Formula; Space group; System; Method; EA [eV]
(100) Pb2NbO8Se2Cl surface; P2_1, no. 4; terminated by O over Se, from the bulk band edges; r2SCAN meta-GGA; 4.2
(10-3) SbAs3Te6 surface; P2_1/m, no. 11; terminated by a half layer of Te over Te, Te and As, from the bulk band edges; r2SCAN+rVV10; 4.3